Simulation summary

1. monoclinic ZrO2 [P21/c], Si on Zr's site next to Si on Zr's site, charge -1, spin 1/2, about C1 symmetry, nucleus: Zr with 7 O at 2.07 to 2.26 Å, 3.37 Å from the atom with the most spin: DD-PBE0 on HSE06 geometries (remark: hardly checked against measurements for such a metal; this charge is never the stable one; the orbital term is left out, and may be large; the isotropic part lacks core polarization) ⁹¹Zr dipolar hyperfine term T (A∥ = a<sub>iso</sub> + 2T) -5.00 MHz